First-principles data

## Zr₂TaGe₂ in P4/mbm, tetragonal
PBEsol results
bulk modulus K: 160 GPa

## NdMgHg in P6̄2m, hexagonal
r2SCAN results
bulk modulus K: 58 GPa

## Ni₃PtGe₄ in P2₁/m, monoclinic
r2SCAN results
bulk modulus K: 152 GPa

## CaAl2Si6O16 in P1
r2SCAN results
bulk modulus K: 23 GPa

## Li2ZnGe3 in P3m1
r2SCAN results
bulk modulus K: 59 GPa

## Ni₁₅Zn₄Ge in P4/mmm, tetragonal
r2SCAN results
bulk modulus K: 197 GPa

## Pb3TiO5 in P1
r2SCAN results
bulk modulus K: 25 GPa

## Mg₃In₅ in Cmmm, orthorhombic
r2SCAN results
bulk modulus K: 46 GPa

## BaTi6O13 in P-1
r2SCAN results
bulk modulus K: 137 GPa

## Mn₃V₂Si₃O₁₂ garnet
r2SCAN+U results
bulk modulus K: 162 GPa

## InGaAl₂O₆ in C2/m, monoclinic
r2SCAN+rVV10 results
bulk modulus K: 150 GPa

## ScFe2SiC in Cmcm
r2SCAN results
bulk modulus K: 154 GPa

## Zn₂TeS in Cm, monoclinic
r2SCAN+rVV10 results
bulk modulus K: 64 GPa

## Dy₂HfO₅ in P1̄, triclinic
r2SCAN results
bulk modulus K: 170 GPa

## CaCd11Zn4Se16 in I-42m
r2SCAN+rVV10 results
bulk modulus K: 55 GPa

## Mg₂TeO₅ in Cmcm, orthorhombic
r2SCAN results
bulk modulus K: 132 GPa

## Ti₂NbAl in Cmcm, orthorhombic
r2SCAN results
bulk modulus K: 134 GPa

## Cu₄SnP₁₀ in R3m, rhombohedral
r2SCAN+rVV10 results
bulk modulus K: 68 GPa

## FeCo₃Al₂ in P4/mmm, tetragonal
r2SCAN results
bulk modulus K: 189 GPa

## Li₂GeO₃ in Cmc2₁, orthorhombic
r2SCAN results
bulk modulus K: 76 GPa

## Mg₂PtCu₃ in R3̄m, rhombohedral
r2SCAN results
bulk modulus K: 124 GPa

## Heusler Ni2NbGa in Fm-3m
r2SCAN results
bulk modulus K: 203 GPa

## spinel CdAl2O4 in Fd-3m
r2SCAN+rVV10 results
bulk modulus K: 199 GPa

## FeNi₁₂Ge₃ in P4/mmm, tetragonal
r2SCAN results
bulk modulus K: 213 GPa